Crystal  System  Theory  Remark  Result
splitting of Zn(C2H5)F* into co-products ZnF* and C2H5* on the (111) face of iridium  -  RPBE//rev-vdW-DF2  -  reaction barrier measured from the adsorbed reactant 0.55 eV; ETS − E(gas-phase reactant) 0.15 eV
reaction Mo(C6H6)2* → Mo(cyclo[CCHCHCHCHCH])(C6H6)* + H* on Mo(110) precovered with 4.6 NH per nm²  lateral cell area: 1.75 nm²  r2SCAN+rVV10//rev-vdW-DF2  the same calculation in rev-vdW-DF2 missed its lab check on clean surfaces' barriers  reaction barrier measured from the adsorbed reactant 0.90 eV; transition-state energy relative to that on the clean surface, both referenced to the gas phase 0.82 eV
reaction Ru(chd)(CO)* → Ru(chd)* + CO* on Ru(10-11)  chd: 1,3-cyclohexadiene  RPBE//rev-vdW-DF2  the barrier may be far too high, as the path may not begin at the reactant's lowest pose  reaction barrier measured from the adsorbed reactant 0.17 eV
decomposition of surface-bound CH2CO to surface-bound CH2C and oxygen adatom on Rh(111)  -  r2SCAN+rVV10//rev-vdW-DF2  the same calculation in rev-vdW-DF2 missed its lab check; the slab's lower magnetic state isn't used  reaction barrier measured from the adsorbed reactant 1.40 eV; ETS − E(gas-phase reactant) -0.68 eV